First-principles data

formula & symmetry & system & method & electronic density of states near the Fermi level (within about 0.2 eV) [states/eV per atom] & largest atomic spin magnetic moment [μB] & maximum absolute local orbital moment [μB] & measured \\
\hline
MnAl & Pm-3m & +1.6% biaxial strain in the (110) plane, other dimensions held & r2SCAN+SOC & 0.516 & 3.414 & 0.011 & unstrained MnAl (τ, P4/mmm): ordered moment = 1.94 μB (for Mn) \\